r2SCAN gives Cu2MnTi3Se8 (No. 166) a shortest Cu–Se distance of 2.37 Å, a shortest Ti–Se distance of 2.56 Å and a shortest Mn–Se distance of 2.60 Å.

r²SCAN+U shifted to the HSE06 gap gives LiCoPO4 (lithium cobalt(II) phosphate) (No. 15) a direct absorption edge (α = 1 μm⁻¹) of 4.93 eV, a theoretical onset energy in excess of the band gap Eg of 0.33 eV, a direct absorption edge (α = 10 μm⁻¹) of 5.98 eV, a direct-transition absorption coefficient α(589 nm) of 0.00 per μm and an ideal solar cell efficiency for a 0.5 μm thick absorber with direct absorption only of 0.0 %.

r2SCAN predicts that ThAu2 (No. 191) has an electronic density of states at the Fermi level N(EF) of 0.53 per eV per atom.

r2SCAN gives K2CdP2O7 (No. 15) an average Bader volume of K of 18.5 Å3, an average Bader volume of Cd of 14.4 Å3, an average Bader volume of P of 2.9 Å3 and an average Bader volume of O of 15.6 Å3.

r2SCAN predicts that AgRuO4 (No. 82) has an average volume per atom of 16.3 Å^3/atom.

r2SCAN predicts that MgIn6Sn (No. 123) has a mass density of 6.78 g/cm³.

r2SCAN predicts that ScNi3Si2 (No. 191) has an unsigned quadrupole coupling constant (QCC) of Ni of 3.93 MHz, a frequency of the uppermost Ni NQR line of 2.15 MHz, a principal component of the electric field gradient at the silicon site of -4.85 ×10²¹ V/m² and a Si quadrupolar asymmetry parameter ηQ of 0.00.

r2SCAN gives Mn3Pd2Au (No. 123) a shortest Mn–Pd distance of 2.71 Å and a shortest Mn–Au distance of 2.82 Å.

r2SCAN gives Tl2CrO4 (Pnma) an elastic stiffness C11 of 45.0 GPa, an elastic stiffness C12 of 18.0 GPa, an elastic stiffness C13 of 15.1 GPa, an elastic stiffness C22 of 45.7 GPa, an elastic stiffness C23 of 25.6 GPa and an elastic stiffness C33 of 32.6 GPa.

r²SCAN+rVV10 predicts that C4H14O8P2Zn (No. 15) has an average Bader volume of Zn of 10.9 Å3, an average Bader volume of H of 4.5 Å3, an average Bader volume of C of 9.5 Å3, an average Bader volume of P of 3.5 Å3 and an average Bader volume of O of 18.0 Å3.

r2SCAN gives NbCuGaAl (No. 47) a shortest Cu–Al distance of 2.72 Å and a shortest Nb–Ga distance of 2.72 Å.

r2SCAN gives Li2ThGeSe4 (No. 10) an electron band mass of 0.83 m₀.

r²SCAN+rVV10 predicts that La6Sn2BiSe3 (No. 12) has a tin 5p occupation number per atom of 3.0, an EF-referenced center of mass of the occupied Sn 5p partial DOS of -1.17 eV, a bismuth 6s occupation number per atom of 1.5, an EF-referenced center of mass of the occupied Bi 6s partial DOS of -10.63 eV, a bismuth 6p occupation number per atom of 3.6 and an EF-referenced center of mass of the occupied Bi 6p partial DOS of -2.10 eV.

r2SCAN gives MgIrZn2 (No. 139) a N(EF) with SOC of 0.35 per eV per atom and a cohesive energy including spin-orbit coupling of 3.08 eV/atom.

HSE06 gives NiIr2Se4 (Fd-3m) a theoretical Eg of 0.00 eV.

r2SCAN predicts that TlNiMnSe3 (No. 11) has an EF-referenced center of mass of the occupied Mn 3d partial DOS of -3.42 eV, a selenium 4p occupation number per atom of 4.6 and an EF-referenced center of mass of the occupied Se 4p partial DOS of -3.23 eV.